Calculated properties

short-circuited TiN(111)/Pca2_1-Hf0.5Zr0.5O2(001)/TiN(111) heterostructure with each electrode terminated by its N plane, 8 cation planes thick, ordered alloy, rock-salt TiN strained to fit the film, abrupt single-domain model, polarization counted from cubic fluorite, with 1/2 O added and 1/2 H added for each outermost cation at its top interface, polarized toward the top interface
functional: PBEsol with a finer k-mesh on r²SCAN+rVV10 geometries
remark: not checked against measurements; an electrode reconstructed; an electrode reconstructed in the reference capacitor; includes any change in the interface's reconstruction
reaction energy for hydroxylating the stoichiometric interface from O2 and H2 at 0 K, uncorrected: -2.93 eV per OH added